Simulation summary

Crystal  Space group  Case  Functional  Remark  Result
the reaction MoH2Cp2* + O* → MoH2(cyclo[CCHCHCHCH])(Cp)* + OH* on Mo(110) precovered with 11.4 O per nm²  -  1.75 nm² cell  harmonic transition-state theory on rev-vdW-DF2  this method missed its lab check on clean surfaces' barriers; an adsorbate's ring lies on the surface, and has nearly left its metal; the layer rearranges into a lower form than its reference; the layer has a lower arrangement that the search missed; the barrier may be far too high, as the path may not begin at the reactant's lowest pose; the layer rearranges into a higher form than its reference, and a lower one may exist; may be too fast, as any rise to the separated fragments isn't counted  log10(k_f/s⁻¹) at 200 °C, per site at unit coverages -3.9; log10(k_f/s⁻¹) at 300 °C, per site at unit coverages -0.8; log10(k_f/s⁻¹) at 400 °C, per site at unit coverages 1.4
bare MgO(100) surface  -  ligand transfer O* + TiF4 → O-TiF3* + F*, which hands F to a top Mg atom (originally bonded to 5 O), 1.41 nm² surface cell  rev-vdW-DF2//r2SCAN+rVV10  not checked against measurements  adsorption energy of the reactant in the initial state, negative when bound -1.93 eV; reaction energy relative to the separated reactants 0.12 eV
reaction Ru(tmm)(CO)3* → Ru(tmm)(CO)2* + CO* on Ru(0001) precovered with 7.5 CO per nm²  -  1.59 nm² cell, tmm: trimethylenemethane  r2SCAN+rVV10//rev-vdW-DF2  the same calculation in rev-vdW-DF2 missed its lab check on clean surfaces' barriers; an earlier saddle may be higher  activation energy (E_a) relative to the adsorbed reactant state 0.12 eV; transition-state energy referenced to the vapour-phase reactant -3.09 eV
wurtzite GaN  -  hydrogen–phosphorus defect pair (H_{i}–P_{N}), M_tot = 1 μ_B at q = 0, M_tot = 0 μ_B at q = -1, metastable state at q = 0  HISS  one charge is never the lowest (negative U); such values missed their lab check  vertical emission energy for recombination of a conduction band electron with the defect in charge state 0 0.83 eV; Franck-Condon photoionization energy for electron release from charge -1 2.74 eV; vertical emission energy for radiative capture of a hole by the defect in charge state -1 1.31 eV; E_abs for hole photoemission to the valence band from q = 0 (vertical) 3.22 eV
Ca-doped wurtzite ZnS with Ca on 8.33% of cation sites  -  0 GPa, Zn44Ca4S48 quasirandom supercell, single configuration, one polar domain  r2SCAN+rVV10  -  e33^clamped-ion -0.66 C/m2; e33 (internal-strain contribution) 1.27 C/m2; clamped-ion component C33 of the elastic tensor 171 GPa
layered hexagonal GaN doped with 33.3 cat% Lu, held flat  -  Ga32Lu16N48 SQS supercell, one configuration, coherent with wurtzite (0001) at +3% biaxial strain  HSE06 on r2SCAN+rVV10 geometries  not checked against measurements  total energy relative to the wurtzite-structure film 233.0 meV per formula unit
monoclinic HfO2  P21/c  tungsten–lanthanum defect pair (WHf–LaHf), charge -1, spin 1, about C1 symmetry, nucleus: Hf with 7 O at 2.05 to 2.26 Å, 3.4 Å from the atom with the most spin  PBEsol on HSE06 geometries  -  spin-up minus spin-down electron count in the atom's Voronoi cell 0.009 electrons
HfC  Fm-3m  calcium at the hafnium position (CaHf), chemical-potential range limited by precipitation of the pure elements or by vacancies forming spontaneously, without other compounds as competing phases  optB86b-vdW on r2SCAN geometries  not checked against measurements  defect formation energy of dissolved Ca, Hf-rich chemical potentials, bulk Ca reference 3.61 eV; defect formation energy of dissolved Ca, C-rich chemical potentials, bulk Ca reference 2.19 eV
low quartz (SiO2)  -  oxygen–phosphorus defect pair (O_{i}–P_{Si}), M_tot = 0 μ_B at q = +1, M_tot = 1 μ_B at q = 0, metastable state at q = 0  r2SCAN  one vibration describes it poorly; from an extrapolated curve; such values missed their lab check  mean number of phonons emitted (Huang–Rhys factor) on relaxing in charge state +1 from the charge 0 geometry 56; mean number of phonons emitted (Huang–Rhys factor) on relaxing in charge state 0 from the charge +1 geometry 120
rhombohedral BaTiO3  -  cadmium at the barium position (CdBa), chemical potentials referenced to the elemental phases  r2SCAN with HSE06 band edges  not checked against measurements  formation energy for E_F in the middle of the band gap 5.33 eV; defect charge state q (E_F at midgap) 0.00 e
SiCl4 adsorbate on delta-Ni2Si(100) indexed with b < a < c, Ni termination, precovered with O at 7.6 nm⁻²  -  surface cell area 1.05 nm²  r2SCAN+rVV10//rev-vdW-DF2  the same calculation in rev-vdW-DF2 missed its lab check on clean surfaces; the surface itself rearranges; the layer rearranges into a lower form than its reference; may include a further rebuilding of the surface  surface binding energy of the adsorbate, E_b (negative if bound) -0.97 eV; E_ads − E_ads(clean surface), positive if weaker 0.17 eV
a Ge dangling bond (backed by three O) with added Cl near the interface of nitrided GeO2 on Ge(001)  -  5.1 Å into the amorphous GeO2 from interface 1  r2SCAN  one site in one model; the defect moves or rebonds away from this site; the site was built around H, so may be tight; a lower structure may be missing; not checked against measurements  E_b vs. free Cl atom (E_F = E_V of Ge, positive if bound) 3.67 eV; E_b vs. free Cl atom (E_F at Ge midgap, positive if bound) 3.80 eV
intermediate of the gas-phase ligand exchange Cu(P(CH3)3)Cp + Al(CH3)3 → Cu(P(CH3)3)(CH3) + Al(CH3)2Cp  -  2S+1 = 1, both reactant-side and product-side bonds present  ωB97X-D3(BJ)  -  Cu–C separation for the bond that undergoes scission in the reaction 2.23 angstrom; Mayer bond index of the Cu-C bond that the reaction cleaves 0.75; Al–C separation for the bond that undergoes scission in the reaction 2.06 angstrom; Mayer bond index of the Al-C bond that the reaction cleaves 0.70; separation of the copper and carbon atoms between which the reaction forms a bond 2.18 angstrom; MBO of the Cu–C bond that forms in the reaction 0.45
the aqueous oxidation of the Si-Ge bond of Si(GeH3)2(OH)-GeH3 (a cluster model of SiGe) by H2O2 with HCl  -  3 further explicit waters, etchant at 1 mol/L, its parts already together, multistep oxidation  LC-ωPBE-D3(BJ)/SMD//B3LYP-D4  this method missed its lab check; a structure keeps a stray imaginary mode  Gibbs energy of the second transition state relative to the separated reactants (Si-O forms, Ge-O forms, Si-Ge breaks and O-O breaks, 25 °C) 122.8 kJ/mol
amorphous In-Ga-Zn oxide (In:Ga:Zn = 2:1:3)  -  O atom (neighbours In at 2.15 Å (which has 6 O), In at 2.18 Å (6 O), In at 2.22 Å (6 O), In at 2.28 Å (5 O)), defect-free, quenched sample 3, 1 eV broadening, energy scale calibrated to ZnO's measured peak  r2SCAN with half a core hole  not checked against measurements; a learned potential made the glass  σ_peak (O K-edge absorption, 1st of 5 peaks) 0.94 Mb; O K-edge absorption cross section at the 2nd of 5 peaks 1.08 Mb; oxygen K-edge X-ray absorption cross section at peak 3 of 5 0.80 Mb; O K-edge NEXAFS peak height (absolute cross section, 4th of 5 peaks) 0.81 Mb; O K-edge NEXAFS peak height (absolute cross section, 5th of 5 peaks) 0.49 Mb
4H-SiC  -  vacancy–phosphorus defect pair (VSi–PSi), at the h site of Si and the k site of Si, spin moment 2 μB in charge state -1 and 1 μB in charge state -2  HISS  such barriers missed their lab check, and real ones can be far lower  Marcus barrier for electron capture in charge state -1 0.21 eV
amorphous oxide of In and Zn in the atomic ratio 1:2  -  O atom (bonded to 4 Zn; 2.92 Å from the defect) at an O vacancy holding one H (charge -1; as H on metal; the missing O was bonded to 3 In and 2 Zn; nearest metals In at 1.8 Å, Zn at 2.1 Å, In at 2.3 Å, In at 2.8 Å and Zn at 2.9 Å)  HSE06 on r2SCAN geometries  such values missed their lab check; a learned potential made the glass; it may ionize in a larger cell; metals trap two of the electrons, and in HSE06 such forms are almost never as stable as charge +1  NQCC C_Q for ¹⁷O 3.00 MHz
isolated Ni atom adsorbed at the B-type ledge of Cu(111) (triangular microfacet geometry)  -  -  transition-state theory on PBEsol with r2SCAN+rVV10's prefactor  the same calculation in r2SCAN+rVV10 missed its lab check on barriers; only a scale, as the barrier is under 3 kT  terrace hopping rate per path at 25 °C 3e+11 s⁻¹; terrace hopping rate per path at 100 °C 4.4e+11 s⁻¹; terrace hopping rate per path at 250 °C 7e+11 s⁻¹; terrace hopping rate per path at 400 °C 9e+11 s⁻¹
bare β-Si3N4(0001)  -  surface Si atom (bonded to 3 N, and to F of the adsorbate; 0.2 Å below the adsorbate-free surface's top heavy atom) beside reacted BF3 (split into BF2 (on N and Si) and F (on Si)), coverage 0.67 per nm²  r2SCAN on r2SCAN+rVV10 geometries  the surface is metastable, as it has a lower form; other products may be lower  Bader charge on Si in the ground state 3.13 e; net Bader charge of the core-ionized silicon atom, core-hole charge included 3.16 e
amorphous In-Ga oxide (In:Ga = 1:5)  -  Ga atom (bonded to 5 O; 2.47 Å from the defect) at interstitial H (charge -1; as a hydroxyl; nearest metals Ga at 2.4 Å, Ga at 2.5 Å, Ga at 2.5 Å, Ga at 2.7 Å and Ga at 2.8 Å)  r2SCAN  such values missed their lab check; a learned potential made the glass; metals trap two of the electrons, and in HSE06 such forms are almost never as stable as charge +1  ⁷¹Ga quadrupolar coupling constant C_Q 10.2 MHz; asymmetry parameter of the nuclear quadrupole interaction 0.36
amorphous oxide of Ga and Zn in the atomic ratio 1:5  -  O atom (bonded to 1 Ga and 3 Zn; 2.44 Å from the defect) at an O vacancy holding one H (charge -1; as H on metal; the missing O was bonded to 5 Zn; nearest metals Zn at 2.0 Å, Zn at 2.0 Å, Zn at 2.2 Å, Zn at 2.4 Å and Zn at 2.5 Å)  LAK on r2SCAN geometries  such values missed their lab check; a learned potential made the glass; it may ionize in a larger cell; metals trap two of the electrons, and in HSE06 such forms are almost never as stable as charge +1  NQCC C_Q for ¹⁷O -3.17 MHz
a bilayer of GaSe-type Ga2SeTe (Te-Ga-Ga-Se from the bottom) on ZrSe2 in AbC CaaC stacking  -  sites lettered from the bottom, anions in capitals, strained to a common lattice  LDA  not checked against measurements; rough, as the gap is nearly or fully closed  energy relative to AbC AbbA stacking 88.98 meV per unit cell; interlayer separation measured between the facing planes of atoms 3.734 angstrom; potential step (top vacuum minus bottom vacuum) 193.0 mV
zinc-blende GaAs  -  palladium at the gallium position (PdGa), net charge -1, S = 1 spin state, roughly trigonal (C_3v)  HSE06  the ground state is unsure; sensitive to the k-mesh  integrated spin density summed over all As sites 1.02 electrons; integrated spin density summed over all Ga sites 0.26 electrons; integrated spin density summed over all Pd sites 0.72 electrons
clean (110) surface of Ta  -  reaction Br* + H* → HBr (ligand's removal by adsorbed hydrogen; following HBr → Br* + H*), 1.23 nm² surface cell  r2SCAN+rVV10  not checked against measurements  reaction energy including product desorption 4.16 eV
reaction Rh(hfac)(CO)2* + H* → Rh(CO)2* + Hhfac* on Rh(100)  -  Hhfac: hexafluoroacetylacetone (enol), hfac: hexafluoroacetylacetonate  rev-vdW-DF2  -  Rh–O distance in the transition state, breaking bond 2.31 angstrom; d_TS(O-H), forming bond 1.38 angstrom; magnitude of the imaginary vibrational wavenumber at the saddle point, slab kept rigid 1150 1/cm; net Bader charge of the adsorbate at the transition state -1.05 e; ZPVE correction to the forward barrier height -0.09 eV
homogeneous gas reaction IrCl3 + SiCl3 → IrCl2 + SiCl4 (abstraction route)  -  -  collision theory for hard spheres 5 Å across  not checked against measurements; no saddle was found, and the real rate may be far lower  log10 of the upper-bound bimolecular rate constant in cm³/(molecule·s) at 100 °C (high-pressure limit) -9.6; log10 of the upper-bound bimolecular rate constant in cm³/(molecule·s) at 200 °C (high-pressure limit) -9.6; log10 of the upper-bound bimolecular rate constant in cm³/(molecule·s) at 300 °C (high-pressure limit) -9.5; log10 of the upper-bound bimolecular rate constant in cm³/(molecule·s) at 400 °C (high-pressure limit) -9.5
dimerized Si(100) (2×1) with a monolayer of F, one on each dimer atom  -  N atom (in C2H6N; bonded to 2 C, and to Si of the surface) of reacted ZrCp(NMe2)3 (split into C9H17FN2Zr (with F from the slab, on F) and C2H6N (on Si)), coverage = 0.85/nm2  HSE06 ΔSCF on r2SCAN+rVV10 geometries  not checked against measurements; other products may be lower  ΔBE N 1s vs. isolated ZrCp(NMe2)3 molecule (N bonded to 2 C and Zr, 3-atom average) 1.25 eV
H interstitial close to the Si(001)/Si2N2O interface  -  2.7 Å into Si, measured from interface 1, 1 N bonds (q = +1), 1 Si bonds (q = -1)  TASK  one site in one model; a metastable level in HSE06; the same calculation in HSE06 missed its lab check  ε(0/-1) − E_VBM, Si 0.44 eV
Si0.5Ge0.5(100) with all dimers as OH–Si–Ge–H, alternating in orientation along the row  -  surface Ge atom (bonded to 3 Si, and to Sn of the adsorbate; 1.5 Å below the adsorbate-free surface's top heavy atom) beside reacted Sn(NMe2)4 (turned into C8H26N4Sn (with H2 from the slab, on Ge)), coverage = 0.82/nm2  HSE06 ΔSCF on r2SCAN+rVV10 geometries  its lab check passed, but had no case like this; one random arrangement of the alloy; a 3p hole stands in for the 3d one; other products may be lower  Ge 3d5/2 binding energy (referenced to the vacuum level of the adsorbate-free surface, calibrated to one measured line) 33.63 eV; Ge 3d5/2 CLS relative to the substrate component 0.21 eV
amorphous oxide of In and Ga in the atomic ratio 3:1  -  In atom (bonded to 6 O; 3.90 Å from the defect) at an O vacancy holding one H (charge +1; as H on metal; the missing O was bonded to 4 In; nearest metals In at 1.9 Å, In at 2.3 Å, In at 2.6 Å, In at 2.8 Å and In at 3.3 Å)  HSE06 on r2SCAN geometries  such values missed their lab check, which had only other elements; a learned potential made the glass  C_Q (e²qQ/h) of ¹¹⁵In -310 MHz
amorphous InGaZnO4 of low density (5.24 g/cm³)  -  In atom (with a share of the trapped electrons; neighbours O at 2.07, 2.18, 2.20, 2.37 and 2.37 Å; nearest metal In at 2.83 Å; 2.79 Å from the defect) at interstitial H (charge -1; as a hydroxyl; nearest metals Zn at 2.5 Å, Zn at 2.6 Å, In at 2.8 Å, Ga at 2.9 Å and Zn at 3.1 Å)  LAK on r2SCAN geometries  such values missed their lab check, which had only other elements; a learned potential made the glass; the structure isn't a minimum in HSE06; metals trap two of the electrons, and in HSE06 such forms are almost never as stable as charge +1  C_Q (e²qQ/h) of ¹¹⁵In -212 MHz; asymmetry parameter of the nuclear quadrupole interaction 0.34
reaction IrCp(CO)2* + O* → Ir(cyclo[CCHCHCHCH])(CO)2* + OH* on Ir(100)  -  -  harmonic transition-state theory on RPBE//rev-vdW-DF2  an adsorbate's ring lies on the surface, and has nearly left its metal  log10(k_f/s⁻¹) at 200 °C, per site at unit coverages -2.2; log10(k_f/s⁻¹) at 300 °C, per site at unit coverages 0.5; log10(k_f/s⁻¹) at 400 °C, per site at unit coverages 2.4; log10 of the reverse rate coefficient in s⁻¹ per surface site at 300 °C, for unit coverages of the reacting species -5.6